NaCuHgHfSSe3 [P1] by DFT-PBEsol (remark: without LO-TO splitting) -> top optical phonon 358 cm⁻¹
Ga2TeS [#186], under biaxial strain of +2.4% in the (0001) plane, other dimensions fixed by r²SCAN+D3(BJ) (remark: without LO-TO splitting) -> top optical phonon 298 cm⁻¹
Sn3CSi [R3m] by DFT-r2SCAN (remark: without LO-TO splitting) -> top optical phonon 710 cm⁻¹
Ca2La4SrBaO10 [#97] by DFT-PBEsol (remark: without LO-TO splitting) -> top optical phonon 610 cm⁻¹